Task: estimate the r2SCAN result for MgTiNi2Bi2 (I-42d) (at 600 K).
Answer: cubic forces at classical thermal displacements percent of harmonic 22, four phonon percent of heat carrying phonons scattering 10 and tunnelling percent of conductivity 6

Task: estimate the r2SCAN result for Gd2W2O9 (P-1) (at 300 K).
Answer: cubic forces at classical thermal displacements percent of harmonic 14, four phonon percent of heat carrying phonons scattering 5 and tunnelling percent of conductivity 19

Task: estimate the r2SCAN+rVV10 result for Rb3SbS3 (P2_13) (at 300 K).
Answer: cubic forces at classical thermal displacements percent of harmonic 25, four phonon percent of heat carrying phonons scattering 16 and tunnelling percent of conductivity 31

Task: estimate the r2SCAN+rVV10 result for Cd3AsI2Br (Pm) (at 300 K).
Answer: cubic forces at classical thermal displacements percent of harmonic 26, four phonon percent of heat carrying phonons scattering 41 and tunnelling percent of conductivity 19

Q: What does r2SCAN give for CoAl2Cr3S8 (R3m) (at 600 K)?
A: The cubic forces at classical thermal displacements percent of harmonic is 23, the four phonon percent of heat carrying phonons scattering is 7 and the tunnelling percent of conductivity is 5.

Q: What does r2SCAN give for RbCuO2 (Cmcm) (at 600 K)?
A: The cubic forces at classical thermal displacements percent of harmonic is 23, the four phonon percent of heat carrying phonons scattering is 29 and the tunnelling percent of conductivity is 11.

Task: estimate the r2SCAN result for sodium fluorotitanate (P321) (at 300 K).
Answer: cubic forces at classical thermal displacements percent of harmonic 21, four phonon percent of heat carrying phonons scattering 24 and tunnelling percent of conductivity 44

Task: estimate the r2SCAN+rVV10 result for Sr2Bi2Se5 (P-3m1) (at 300 K).
Answer: cubic forces at classical thermal displacements percent of harmonic 20, four phonon percent of heat carrying phonons scattering 8 and tunnelling percent of conductivity 11

Task: estimate the r2SCAN+rVV10 result for Cs2HgO2 (I4/mmm) (at 300 K).
Answer: cubic forces at classical thermal displacements percent of harmonic 24, four phonon percent of heat carrying phonons scattering 16 and tunnelling percent of conductivity 9

Q: What does r2SCAN+rVV10 give for BaZnGeSe4 (Ama2) (at 600 K)?
A: The cubic forces at classical thermal displacements percent of harmonic is 27, the four phonon percent of heat carrying phonons scattering is 13 and the tunnelling percent of conductivity is 13.

Q: What does r2SCAN+rVV10 give for Sr2CdAs2 (Cmc2_1) (at 300 K)?
A: The cubic forces at classical thermal displacements percent of harmonic is 19, the four phonon percent of heat carrying phonons scattering is 5 and the tunnelling percent of conductivity is 7.

Task: estimate the r2SCAN result for Sr2(SeO4)F2 (C2/c) (at 300 K).
Answer: cubic forces at classical thermal displacements percent of harmonic 17, four phonon percent of heat carrying phonons scattering 13 and tunnelling percent of conductivity 16

Task: estimate the r2SCAN result for MgZr(BO3)2 (R-3) (at 600 K).
Answer: cubic forces at classical thermal displacements percent of harmonic 19, four phonon percent of heat carrying phonons scattering 9 and tunnelling percent of conductivity 11

Q: What does r2SCAN give for Co2AlSi2 (P-3m1) (at 300 K)?
A: The cubic forces at classical thermal displacements percent of harmonic is 15, the four phonon percent of heat carrying phonons scattering is 4 and the tunnelling percent of conductivity is 1.

Q: What does r2SCAN+rVV10 give for KLaSiSe4 (P2_1) (at 600 K)?
A: The cubic forces at classical thermal displacements percent of harmonic is 27, the four phonon percent of heat carrying phonons scattering is 18 and the tunnelling percent of conductivity is 43.

Task: estimate the r2SCAN result for ordered Sr0.5Ca0.5TiN2 (P4mm) (at 300 K).
Answer: cubic forces at classical thermal displacements percent of harmonic 13, four phonon percent of heat carrying phonons scattering 18 and tunnelling percent of conductivity 7

Task: estimate the r2SCAN result for CuCrHfS4 (Cm) (at 300 K).
Answer: cubic forces at classical thermal displacements percent of harmonic 19, four phonon percent of heat carrying phonons scattering 10 and tunnelling percent of conductivity 3

Q: What does r2SCAN+U give for BiFeSbO6 (P-3) (at 600 K)?
A: The cubic forces at classical thermal displacements percent of harmonic is 21, the four phonon percent of heat carrying phonons scattering is 10 and the tunnelling percent of conductivity is 17.

Q: What does r2SCAN give for α-bismuth orthoniobate (at 600 K)?
A: The cubic forces at classical thermal displacements percent of harmonic is 20, the four phonon percent of heat carrying phonons scattering is 21 and the tunnelling percent of conductivity is 43.

Q: What does r2SCAN give for ZnBeS2 (P3m1) (at 300 K)?
A: The cubic forces at classical thermal displacements percent of harmonic is 17, the four phonon percent of heat carrying phonons scattering is 8 and the tunnelling percent of conductivity is 0.00.

Task: estimate the r2SCAN result for Na2UTeO7 (Ama2) (at 300 K).
Answer: cubic forces at classical thermal displacements percent of harmonic 14, four phonon percent of heat carrying phonons scattering 21 and tunnelling percent of conductivity 28

Task: estimate the r2SCAN result for SrLa2Ta2N6 (I4/mmm) (at 600 K).
Answer: cubic forces at classical thermal displacements percent of harmonic 19, four phonon percent of heat carrying phonons scattering 22 and tunnelling percent of conductivity 20

Task: estimate the r2SCAN result for Ga5P3Se2S (Pmm2) (at 600 K).
Answer: cubic forces at classical thermal displacements percent of harmonic 22, four phonon percent of heat carrying phonons scattering 21 and tunnelling percent of conductivity 2

Q: What does r2SCAN give for B1 hafnium mononitride (at 300 K)?
A: The cubic forces at classical thermal displacements percent of harmonic is 14, the four phonon percent of heat carrying phonons scattering is 40 and the tunnelling percent of conductivity is 0.00.

Task: estimate the r2SCAN result for Bi5CuS8 (C2) (at 300 K).
Answer: cubic forces at classical thermal displacements percent of harmonic 21, four phonon percent of heat carrying phonons scattering 14 and tunnelling percent of conductivity 28

Task: estimate the r2SCAN+rVV10 result for Eu3As2S8 (R-3c) (at 300 K).
Answer: cubic forces at classical thermal displacements percent of harmonic 21, four phonon percent of heat carrying phonons scattering 20 and tunnelling percent of conductivity 44

Task: estimate the r2SCAN result for Tb3ONSe2 (C2/m) (at 300 K).
Answer: cubic forces at classical thermal displacements percent of harmonic 15, four phonon percent of heat carrying phonons scattering 12 and tunnelling percent of conductivity 3

Q: What does r2SCAN give for BaSiTeO6 (P312) (at 300 K)?
A: The cubic forces at classical thermal displacements percent of harmonic is 12, the four phonon percent of heat carrying phonons scattering is 5 and the tunnelling percent of conductivity is 2.

Q: What does r2SCAN+rVV10 give for AgGaSnSe4 (I-4) (at 600 K)?
A: The cubic forces at classical thermal displacements percent of harmonic is 28, the four phonon percent of heat carrying phonons scattering is 32 and the tunnelling percent of conductivity is 11.

Q: What does r2SCAN give for ZnBeSi2N4 (I-4) (at 600 K)?
A: The cubic forces at classical thermal displacements percent of harmonic is 16, the four phonon percent of heat carrying phonons scattering is 6 and the tunnelling percent of conductivity is 2.

Task: estimate the r2SCAN+rVV10 result for La2YScSe6 (P2_1/c) (at 600 K).
Answer: cubic forces at classical thermal displacements percent of harmonic 26, four phonon percent of heat carrying phonons scattering 22 and tunnelling percent of conductivity 38

Task: estimate the r2SCAN+U result for Mn2CrSbO6 (P21/c) (at 600 K).
Answer: cubic forces at classical thermal displacements percent of harmonic 21, four phonon percent of heat carrying phonons scattering 31 and tunnelling percent of conductivity 36